{"compound": "hydrogen-passivated silicon (110) surface outside the reaction site", "system": "reaction Si2H6(g) → SiH3* + SiH3* (dissociative adsorption) at two bonded surface atoms (bare Si and bare Si), 1.25 nm² cell", "method": "rev-vdW-DF2//r²SCAN+rVV10", "remark": "not checked against measurements", "adsorption energy before reaction (negative if bound) [eV]": -0.45, "reaction energy (from the separated reactants to the product) [eV]": -2.34}
{"compound": "(101) surface of α-cristobalite SiO2 with a single-silanol density of 4.9 nm⁻²", "system": "etch step (*O)3Si(NH2) + HCl(g) → (*O)3SiCl + NH3(g) (HCl replacing NH2), 1.63 nm² cell", "method": "RPBE//r²SCAN+rVV10", "remark": "not checked against measurements; a lower adsorbed state, with the proton already passed, may exist", "adsorption energy before reaction (negative if bound) [eV]": -0.17}